Computed values

compound, space group, theory, remark, top zone-centre optical mode [cm⁻¹]
YAlGeO5, "Pbam, orthorhombic", DFT (r2SCAN), without LO-TO splitting, 885
Yb(OH)2Cl, "P21/m, monoclinic", r²SCAN+rVV10, without LO-TO splitting, 3684
Cu3AsS4, P-43m, DFT (r2SCAN), without LO-TO splitting, 325
CsC2AsH6Se2, C2/c, DFT (r2SCAN), without LO-TO splitting, 3132
Y2SiO4S, "Pbcm, orthorhombic", DFT (r2SCAN), without LO-TO splitting, 994
Se3S2, Cc, r²SCAN+rVV10, without LO-TO splitting, 424
La2ScSbO7, "Imma, orthorhombic", DFT (r2SCAN), without LO-TO splitting, 732
NaZnSiO3(OH), "P212121, orthorhombic", DFT (r2SCAN), without LO-TO splitting, 2895